{"formula": "isolated slab with 6 metal-atom layers built from bulk P21/c HfO₂ in the (1̄11) orientation", "case": "no surface passivation, Ca incorporated on Hf sites of the uppermost cation layer, 1 per 44 Å² cell along with 1 oxygen vacancy", "xc": "r2SCAN on r2SCAN+rVV10 geometries", "remark": "the same calculation in r2SCAN+rVV10 missed its lab check", "segregation energy from the film's middle (negative if favorable) [eV per Ca]": -2.255}